DFT results

PBEsol+SOC gives Cl substituting for S in WMoSSe3 in Pmm2 (1 in 8) a net spin moment of the cell of 0.989 μB, a largest spin moment on one atom of 0.335 μB and a largest orbital moment on one atom, in size of 0.007 μB. GGA-PBEsol predicts that a neutral vacant H site (VH) (12-fold site) in Cl1 Eu2 H3 in P-3m1, no. 164 (24-atom simulation cell) has a net spin moment of the cell of 56.9 μB and a largest spin moment on one atom of 6.668 μB. GGA-PBEsol gives Cl replacing Se (ClSe) in Al1 Na1 Se2 in I-42d, no. 122 (1-in-16 replacement) (remark: doubtful: the moment doesn't fit the electron count, so bands are partly filled on this k-mesh) a net spin moment of the cell of 0.750 μB and a largest spin moment on one atom of 0.101 μB. r²SCAN predicts that a neutral vacant Cl site (VCl) (site 1 of 2) in Ba1 Cl4 Zn1 in Pbcn, no. 60 (24-atom simulation cell) has a net spin moment of the cell of 1 μB and a largest spin moment on one atom of 0.227 μB. r²SCAN gives Li replacing Sn (LiSn) in Cd3 Se4 Sn1 in I-42m, no. 121 (1-in-4 replacement) (remark: doubtful) a net spin moment of the cell of 0.111 μB and a largest spin moment on one atom of 0.069 μB. v2-sregTM gives Ge replacing B (GeB) (site 2 of 2) in B4 Ba5 F2 O10 in C2/c, no. 15 (1-in-8 replacement) a net spin moment of the cell of 1.014 μB and a largest spin moment on one atom of 0.268 μB. GGA-PBEsol predicts that Si replacing In (SiIn) (site 1 of 8) in As1 In4 P3 in Pm, no. 6 (1-in-16 replacement) (remark: doubtful: the moment doesn't fit the electron count, so bands are partly filled on this k-mesh) has a net spin moment of the cell of 0.552 μB and a largest spin moment on one atom of 0.060 μB. r2SCAN+D3(BJ) gives In replacing Si (InSi) in O6 Si2 Zr1 in C2/c, no. 15 (1-in-8 replacement) a net spin moment of the cell of 1 μB and a largest spin moment on one atom of 0.259 μB. r²SCAN predicts that Fe replacing Pd (FePd) in a sheet of Ge1 Pd1 S3 (1-in-4 replacement) (remark: doubtful) has a net spin moment of the cell of 4 μB and a largest spin moment on one atom of 3.390 μB. MS-PBEl gives a neutral vacant O site (VO) (site 1 of 4) in sodium metaniobate (phase Q) (40-atom simulation cell) (remark: doubtful) a net spin moment of the cell of 0.222 μB and a largest spin moment on one atom of 0.027 μB. HSE06 predicts that Li substituting for V in Mg2VO4 in Fd-3m (25% Li) has a net spin moment of the cell of 0.000 μB and a largest spin moment on one atom of 0.000 μB. BLYP gives a neutral H interstitial in Ta2VO6 in P-31m (27-atom cell) a net spin moment of the cell of 8 μB and a largest spin moment on one atom of 2.528 μB. rev-vdW-DF2 gives Pt replacing Mg (PtMg) (site 1 of 2) in β-magnesium molybdate (1-in-8 replacement) a net spin moment of the cell of 1.999 μB and a largest spin moment on one atom of 1.244 μB. GGA-PBEsol predicts that Cu replacing Mn (CuMn) (site 2 of 2) in MnSb2Te4 (manganese antimony telluride) in P-1, no. 2 (1-in-4 replacement) (remark: not the ground state) has a net spin moment of the cell of 14 μB and a largest spin moment on one atom of 4.080 μB. SOGGA gives Sb replacing Mo (Sb_Mo) in Mo1 S2 Se2 V1 in P-6m2, no. 187 (1-in-4 replacement) (remark: doubtful) a net spin moment of the cell of 2.797 μB. GGA-PBEsol gives a neutral native As interstitial (As_i) in AlAs (aluminium arsenide) (32-atom simulation cell) (remark: doubtful: the moment doesn't fit the electron count, so bands are partly filled on this k-mesh) a net spin moment of the cell of 0.851 μB and a largest spin moment on one atom of 0.113 μB. GGA-PBEsol predicts that a neutral vacant Sr site (VSr) in Ge1 H1 In1 Sr1 in P3m1, no. 156 (36-atom simulation cell) (remark: doubtful) has a net spin moment of the cell of 0.482 μB and a largest spin moment on one atom of 0.028 μB. r²SCAN predicts that Te replacing Al (TeAl) in zincblende aluminum monophosphide (Te doping level: 3.7%) (remark: doubtful) has a net spin moment of the cell of 0.250 μB and a largest spin moment on one atom of 0.047 μB. GGA-PBEsol gives N replacing O (NO) (4-fold site) in O8 Ti1 Zr3 in P-43m, no. 215 (N doping level: 12.5%) a net spin moment of the cell of 1 μB and a largest spin moment on one atom of 0.455 μB. revM06 gives vanadium replacing Si in hexagonal tungsten silicide in P6222, no. 180 (1-in-18 replacement) (remark: doubtful) a net spin moment of the cell of 0.500 μB and a largest spin moment on one atom of 1.104 μB. r2SCAN+D3(BJ) gives Sn replacing P (SnP) (4-fold site) in LiP (lithium monophosphide) in P21/c, no. 14 (1-in-32 replacement) a net spin moment of the cell of 1 μB and a largest spin moment on one atom of 0.163 μB. DD-r2SCANH gives a neutral I interstitial in CsCaI3 in R-3c (30-atom cell) a net spin moment of the cell of 1 μB. r2SCAN+rVV10 gives Zn replacing Ga (ZnGa) in Ga1 In1 O6 W1 in P-421m, no. 113 (1-in-4 replacement) (remark: doubtful) a net spin moment of the cell of 0.257 μB and a largest spin moment on one atom of 0.031 μB. HSE06 gives a neutral N vacancy in LiMgN in F-43m (48-atom cell) (remark: doubtful) a net spin moment of the cell of 0.250 μB and a largest spin moment on one atom of 0.004 μB.